Calculated properties

crystal; space group; case; method; remark; result
PbSnS₂; #2; neutral Sn vacancy, 32-atom supercell, referenced to the pure elements; PBEsol; doubtful; defect formation energy 0.93 eV
SnSi₆Ge₇; #8; neutral Ge vacancy (site 4 of 7), 42-atom supercell, referenced to the pure elements; r2SCAN+rVV10+SOC; doubtful: it includes the strain energy of another functional's geometry; defect formation energy 2.26 eV
La₂RuAlO₆(11-20) slab; #148; slab thickness = 8.3 Å; PBEsol; -; surface energy σ 1.37 J/m²
Pd₆AuZn₂(001) slab; #69; slab thickness = 12.0 Å; HSE06; doubtful: it includes the strain energy of another functional's geometry; surface energy σ 1.46 J/m²
A15 Mo₃Sn; -; Ta atom occupying a Mo lattice site, site fraction 1/24; PBEsol; -; substitution energy -0.39 eV
Hf₅CuZn₄; #123; -; r2SCAN; -; D(E) averaged from about 0.4 eV below to about 0.4 eV above EF 0.623 states/eV per atom
HgZn₂Te₃(100) slab; #119; slab thickness = 6.6 Å; r2SCAN; -; IP 5.24 eV
Ca₂CdO₃; #164; -; PBEsol; -; mean atomic volume 13.4 Å^3/atom